First-principles data

ωB97M-V/SMD//B3LYP-D4 predicts that the HF-facilitated hydrolytic rupture of the germanium–fluorine bond of [GeF4-F]⁻ under aqueous conditions (3 additional explicit water molecules, 1 M etchant, associative mechanism) (remark: this method missed its lab check) has an electronic energy ΔE of the prereaction complex referenced to the free reactants of -33.9 kJ mol⁻¹, an electronic energy of the Ge–O bond-forming first transition state with respect to the separated reactants of -24.0 kJ mol⁻¹, an adduct-intermediate electronic energy measured from the reactants at infinite separation of -85.2 kJ mol⁻¹, an electronic energy of the second transition state (Ge–F bond breaking with 4 hydrogen transfers) with respect to the isolated reactants of -12.7 kJ mol⁻¹ and a ΔE_elec of the product complex vs. separated reactants of -29.7 kJ mol⁻¹.